Computed values

Within r²SCAN, BaZrWN4 (space group P21/m) is found to have a density of 6.37 g/cm³, an energy above competing phases of -31 meV/atom and a cohesive energy of 6.20 eV/atom.
the (11-2) monoclinic CuAu3Te4 surface (space group No. 12) was studied in r²SCAN+rVV10, where its surface energy equals 0.24 J/m².
orthorhombic Fe2Au5As3 (space group No. 31) was studied in r²SCAN+rVV10, where its formation energy equals -0.03 eV per atom.
Within diffusion Monte Carlo on cohesion (with LDA's fixed nodes, against r²SCAN), hexagonal arsenic(V) fluoride (AsF5) (space group No. 194) is found to have a correction by diffusion Monte Carlo to the cohesive energy of 0.02 eV per atom.
orthorhombic SrV3NSe4 (space group No. 36) was studied in r²SCAN (remark: the magnetic order is undecided), where its magnetic moment equals 0.06 μB per atom.
tetragonal NbFe2Au7 (space group No. 129) was studied in r²SCAN, where its formation energy equals -0.02 eV per atom.
triclinic Gd2Ni2O5 (space group No. 2) was studied in r²SCAN+U, where its magnetic moment equals 0.00 μB per atom.
Within r²SCAN, hexagonal Mo2Ga2C (space group No. 194) is found to have a volume of 14.4 Å³ per atom.
Gd3RuO6 (space group Ia-3) was studied in r²SCAN, where its density equals 7.68 g/cm³, its energy above competing phases equals 185 meV/atom and its cohesive energy equals 6.45 eV/atom.
Within r²SCAN, harmonic, Ta6Co6Si (space group R-3m) is found to have a lowest optical phonon at Γ (negative if imaginary) by r2SCAN of 71 cm⁻¹, a highest phonon at Γ without the LO shift by r2SCAN of 416 cm⁻¹, a lowest phonon among the waves that double the cell (negative if imaginary) by r2SCAN of 47 cm⁻¹, a most imaginary phonon (negative, or 0 if there is none) by r2SCAN of 0 cm⁻¹, a top of the phonon spectrum by r2SCAN of 417 cm⁻¹ and a mean phonon frequency by r2SCAN of 185 cm⁻¹.
YMn2Ge2 (space group I4/mmm) was studied in r²SCAN, where its magnetisation equals 0.00 T and its size of the spin polarisation at Fermi level equals 0.00 %.
ZrV2O5 (space group P21/c) was studied in r²SCAN+U+rVV10, where its largest atomic moment equals 1.48 μB, its magnetisation equals 0.00 T and its lead of parallel spins over the best other order equals -10 meV per magnetic atom.
Nb3Pd4C3 (space group P3) was studied in r²SCAN, where its volume equals 12.9 Å³ per atom.
FeRhO2(SO4) (space group Pm) was studied in r²SCAN+U+rVV10, where its formation energy equals -1.40 eV per atom.
Within r²SCAN+U, NiPd2F6 (space group P21/c) is found to have a volume of 11.8 Å³ per atom.
rhombohedral Mg11Mn7Fe2GaRhGe8O40 (space group No. 160) was studied in r²SCAN+U, where its volume equals 10.5 Å³ per atom.
the (310) monoclinic SrCa2LaMnFeNb2O12 surface (space group No. 9) was studied in r²SCAN (remark: may be polar), where its surface energy equals 1.05 J/m².
orthorhombic NbSeF2 (space group No. 74) was studied in r²SCAN+rVV10, where its magnetic moment equals 0.00 μB per atom.
Within r²SCAN, orthorhombic TiRu3B2 (space group No. 38) (NM calculation) is found to have a volume of 11.3 Å³ per atom.
Within HSE06, orthorhombic perovskite SrTcO3 (space group No. 62) is found to have a calculated least direct gap of 2.72 eV and a density of 6.32 g/cm³.
Within r²SCAN, tetragonal BeNi4Al6SiO16 (space group No. 122) is found to have a formation energy of -2.62 eV per atom.
Within r²SCAN, tetragonal TiTa2AgZnSn2Ge (space group No. 100) is found to have a density of 9.84 g/cm³, an energy above competing phases of 209 meV/atom, a cohesive energy of 4.47 eV/atom and a states at Fermi level of 0.52 per eV per atom.
tetragonal BiMnO4 (space group No. 141) was studied in HSE06, where its calculated least direct gap equals 2.16 eV.
monoclinic Al2N (space group No. 7) was studied in r²SCAN, where its volume equals 12.5 Å³ per atom.